Simulation summary

[DFT-PBEsol] (110)-oriented silicon with hydrogen surface termination outside the reaction site, band of the antisymmetric deformation of GeH3 bonded to Ge (2 modes per cell) at the reacting site before the step GeH3* → GeH* + H2(g) (at two bonded surface atoms (Ge-GeH3 and Ge-H)), cell area 1.3 nm²: ω_harm (intensity-weighted mean) = 836 1/cm
[DFT-PBEsol] (101)-oriented alpha-cristobalite SiO2 with 4.9 Q3 Si-OH surface sites per nm², band of the scissor of SiH2 bonded to I and O (one mode per cell) at the reacting site after the step O-H* + SiH2I2 → O-SiH2I* + HI, cell area 1.6 nm² (remark: such values missed their lab check in r2SCAN+rVV10; the product may have lower forms): harmonic normal-mode frequency = 910 1/cm